Simulation summary

DFT-r2SCAN run on Li₇Nb₁₂O₂₄ (lithium niobium oxide) [No. 2] (remark: the magnetic order is undecided) finished: largest atomic moment = 0.17 μB, magnetisation = 0.06 T, size of the spin polarisation at Fermi level = 27 %
r2SCAN+rVV10 run on Ag₁₂Zn₁₂In₁₁RuSe₃₆ [No. 8] finished: largest atomic moment = 0.54 μB, magnetisation = 0.00 T, lead of parallel spins over the best other order = -2 meV per magnetic atom
DFT-r2SCAN run on intermetallic TaCoOs [No. 194] finished: largest atomic moment = 0.53 μB, magnetisation = 0.00 T, size of the spin polarisation at Fermi level = 0.00 %, lead of parallel spins over the best other order = -10 meV per magnetic atom
r2SCAN+rVV10 run on LiCe₃Se₄ (lithium cerium selenide) [No. 221] (remark: the magnetic order is undecided) finished: largest atomic moment = 1.07 μB, magnetisation = 0.19 T, size of the spin polarisation at Fermi level = 32 %, lead of parallel spins over the best other order = 34 meV per magnetic atom
r2SCAN+U+rVV10 run on Mg₄VO₅ (magnesium vanadium oxide) [No. 12] finished: largest atomic moment = 2.19 μB, magnetisation = 0.00 T, lead of parallel spins over the best other order = -148 meV per magnetic atom
DFT-r2SCAN run on SrMn₄O₈ (strontium manganese oxide) [No. 14] (remark: the magnetic order is undecided) finished: largest atomic moment = 3.17 μB, magnetisation = 0.23 T, lead of parallel spins over the best other order = -33 meV per magnetic atom
r2SCAN+rVV10 run on Gd2Hg [I4/mmm] finished: largest atomic moment = 7.47 μB, magnetisation = 2.24 T, size of the spin polarisation at Fermi level = 16 %, lead of parallel spins over the best other order = 42 meV per magnetic atom
DFT-r2SCAN run on Mn₂Se₃ (manganese selenide) [No. 148] finished: largest atomic moment = 4.14 μB, magnetisation = 0.87 T, size of the spin polarisation at Fermi level = 100 %, lead of parallel spins over the best other order = 32 meV per magnetic atom
DFT-r2SCAN run on Y₂MoO₅ (yttrium molybdenum oxide) [No. 62] finished: largest atomic moment = 1.10 μB, magnetisation = 0.00 T, lead of parallel spins over the best other order = -12 meV per magnetic atom
DFT-r2SCAN run on Nb2Cr2C3 [R-3m] finished: largest atomic moment = 1.99 μB, magnetisation = 0.00 T, size of the spin polarisation at Fermi level = 0.00 %, lead of parallel spins over the best other order = -144 meV per magnetic atom
DFT-r2SCAN run on Y₆Bi₁₇NiO₃₆ (yttrium bismuth nickel oxide) [No. 1] (remark: the magnetic order is undecided) finished: largest atomic moment = 1.82 μB, magnetisation = 0.03 T, lead of parallel spins over the best other order = 0.0 meV per magnetic atom
DFT-r2SCAN run on Rh3Cu2 [R-3m] (remark: the magnetic order is undecided) finished: largest atomic moment = 0.20 μB, magnetisation = 0.05 T, size of the spin polarisation at Fermi level = 13 %, lead of parallel spins over the best other order = 1 meV per magnetic atom